Calculated properties

Q: What does r2SCAN+rVV10 give for a two-dimensional crystal of CoC4N2H8O4 (C2/m, monoclinic) (2 layers)?
A: The electron affinity (EA) is 3.53 eV.

Task: estimate the r2SCAN+rVV10 result for a neutral Zn vacancy in Mg4Zn3 (R-3, rhombohedral) (28-atom cell).
Answer: density of states N(E) averaged over approximately E_F ± 0.4 eV 0.289 states/eV per atom